{"compound": "monoclinic Sr2HfH8", "space_group": "C2/m", "method": "r²SCAN", "electronic DOS in a window of about ±0.4 eV centered on the Fermi energy [states/eV per atom]": 0.090}
{"compound": "URh5Al2", "space_group": "I4/mmm", "method": "LDA", "volume per atom [Å³/atom]": 14.1}
{"compound": "hexagonal Ba4Pt2AuZn", "space_group": "P-6m2", "system": "+1.6% biaxial strain parallel to (11-20)", "method": "HSE06", "volume per atom [Å³/atom]": 40.7}
{"compound": "SnMoS4", "system": "two-dimensional crystal, biaxial strain ε_∥ = +1.6%", "method": "HSE12s", "E_vac − E_VBM [eV]": 6.26}
{"compound": "hexagonal CrPt3", "space_group": "P63/mmc", "method": "MACE-MPA-0 (machine-learned potential)", "enthalpy of formation [eV/atom]": -0.21}
{"compound": "La6BiSbO6", "space_group": "Cm", "method": "HSE06", "enthalpy of formation [eV/atom]": -2.99}
{"compound": "trigonal TlGaSSe", "space_group": "P3m1", "system": "+2.25% [1-100] uniaxial strain, lateral dimensions fixed", "method": "HSE06+D3", "theoretical electronic band gap [eV]": 0.79}
{"compound": "monoclinic SnAu2SbBi2", "space_group": "Cm", "system": "at a pressure of 1 GPa", "method": "HSE06", "theoretical electronic band gap [eV]": 0.00}
{"compound": "tetragonal TaCo5Zn4", "space_group": "P4/mmm", "method": "vdW-DF-cx", "net magnetic moment μ [μB/atom]": 0.25}
{"compound": "trigonal V3NbAl2N2", "space_group": "P3m1", "method": "GGA-PBEsol", "reflectivity R(λ = 589 nm) [%]": 50.74, "index of refraction n for 589 nm light": 4.189, "589 nm extinction coefficient": 2.663, "index of refraction n for 193 nm light": 1.708, "193 nm extinction coefficient": 2.639}
{"compound": "rhombohedral Sn2MnTe4", "space_group": "R-3m", "system": "lattice fixed to that of Ge2MnTe4", "method": "vdW-DF-cx", "electronic DOS in a window of about ±0.2 eV centered on the Fermi energy [states/eV per atom]": 0.399, "degree of spin polarisation around E_F [%]": 43.19, "maximum local spin moment [μ_B]": 3.904}
{"compound": "Ca3In3Sn2VO14", "space_group": "P321", "method": "HSE06", "photon energy at which the absorption coefficient reaches 10 μm⁻¹ [eV]": 3.361, "reflectivity R(λ = 589 nm) [%]": 11.70, "index of refraction n for 589 nm light": 2.040, "index of refraction n for 193 nm light": 1.988, "193 nm extinction coefficient": 0.822}
{"compound": "cubic LiZrIrSn", "space_group": "P-43m", "method": "r²SCAN", "electronic DOS in a window of about ±0.4 eV centered on the Fermi energy [states/eV per atom]": 0.498, "total-energy difference E − E(ordered F-43m) [meV atom⁻¹]": 312.3}
{"compound": "monoclinic Ba2GeSe4", "space_group": "P21/m", "system": "+3% biaxial strain parallel to (100)", "method": "HSE06", "theoretical electronic band gap [eV]": 2.54}
{"compound": "orthorhombic VPd5", "space_group": "Cmmm", "system": "-2.4% biaxial strain parallel to (100)", "method": "PBEsol+SOC", "net magnetic moment μ [μB/atom]": 0.12}
{"compound": "K4NiPdS4", "space_group": "C2/m", "method": "r²SCAN50", "theoretical electronic band gap [eV]": 4.81}
{"compound": "cubic Rb2NaZnF6", "space_group": "Fm-3m", "method": "LDA", "electronic DOS in a window of about ±0.2 eV centered on the Fermi energy [states/eV per atom]": 0.855}
{"compound": "monoclinic BaSb3", "space_group": "P21/c", "system": "-1.2% biaxial strain parallel to (001)", "method": "HSE06", "cell length a [Å]": 7.033, "lattice parameter b [Å]": 8.146, "c-axis length [Å]": 10.47, "ρ [g/cm³]": 5.742, "mean nearest-neighbor separation [Å]": 3.002, "shortest bond length from Ba to its first coordination sphere [Å]": 3.560}
{"compound": "TaPd5Si", "space_group": "P4/mmm", "method": "HSE06", "bulk elastic modulus [GPa]": 203}
{"compound": "tetragonal ZrCoZn5", "space_group": "P4/mmm", "system": "-2.4% biaxial strain parallel to (001)", "method": "MACE-MPA-0 (machine-learned potential)", "ΔE vs. the undeformed cell [meV atom⁻¹]": 6.384, "mean biaxial stress (tension positive) [GPa]": -2.715}
{"compound": "trigonal AuGaSSe", "space_group": "P3m1", "system": "lattice fixed to that of InGaSSe", "method": "rev-vdW-DF2", "electronic DOS in a window of about ±0.2 eV centered on the Fermi energy [states/eV per atom]": 0.714, "⟨v_F⟩ [10⁵ m/s]": 3.967, "c11 [GPa]": 14.14, "c12 [GPa]": -6.87, "c13 [GPa]": -6.27, "c33 [GPa]": -3.35}
{"compound": "tetragonal Y2OsPt3Si4", "space_group": "P-4m2", "method": "GGA-PBEsol", "volume per atom [Å³/atom]": 16.7}
{"compound": "triclinic Co2PdPtNi5", "space_group": "P1", "method": "PET-OMat-S (machine-learned potential)", "volume per atom [Å³/atom]": 11.9}
{"compound": "cubic V3Pt", "space_group": "Pm-3m", "method": "SevenNet-l3i5 (machine-learned potential)", "enthalpy of formation [eV/atom]": -0.29}